Crystal, Symmetry, Case, Theory, Remark, Result
Sr4Ti3GeO12, #123, (1 1 1) surface plane, r²SCAN, may be polar, E_surf 2.15 J/m²
KCaGd2ScHfO8, #113, -, r²SCAN, the magnetic order is undecided, magnetic moment 0.00 Bohr magnetons per atom
Ta52SiSe26, #75, -, r²SCAN+D4, -, theoretical energy band gap 0.00 eV
FeNiRh2Zn2, #164, -, r²SCAN, -, magnetic moment 0.74 Bohr magnetons per atom
lanthanum monoxide (LaO), #164, -, r²SCAN+rVV10, the magnetic order is undecided, max. atomic moment 0.09 Bohr magnetons; magnetization 0.04 T; magnitude of the spin polarisation P at the Fermi energy 20 %
TlIn2Ga2O6(AsO4), R-3, -, r²SCAN+rVV10, -, atomic volume 11.8 Å³/atom
YZrWOs3, #186, (10-12) surface plane, r²SCAN, -, E_surf 2.47 J/m²
CsIr2Ge2, #139, -, r²SCAN, -, bulk modulus 43 GPa
strontium yttrium niobate (Sr2YNbO6), #14, Ar at an interstitial site, "the study of a defect (r²SCAN, against HSE06's band edges)", -, "energy of formation of the defect with the Fermi energy at the gap centre, in the growth limit that favours it 5.24 eV; formation energy of the interstitial with the Fermi level at midgap, referenced to the pure element 5.24 eV"
Hf3TiGe7TcF32, #8, -, r²SCAN+rVV10, -, atomic volume 14.9 Å³/atom
aragonite-type praseodymium borate, -, -, r²SCAN, 4f moments left out, magnetic moment 0.00 Bohr magnetons per atom
FeCo2B, #62, -, r²SCAN, -, calculated density 8.05 g/cm^3; formation energy with respect to competing phases 74 meV/atom; cohesive energy 5.26 eV/atom; electronic density of states at the Fermi level N(EF) 0.59 per eV per atom
NaCu3S2, I-42d, -, r²SCAN, -, bulk modulus 36 GPa
Hf2TaNbC4, I-4m2, -, r²SCAN, -, calculated density 11.98 g/cm^3; formation energy with respect to competing phases 10 meV/atom; cohesive energy 8.09 eV/atom; electronic density of states at the Fermi level N(EF) 0.26 per eV per atom
MAB phase Mo2AlB2, #65, (0 6 1) surface plane, LDA, -, E_surf 2.86 J/m²
AgTaO3, C2/c, (31-1) surface, r²SCAN, perhaps lowered by a distortion, E_surf 0.82 J/m²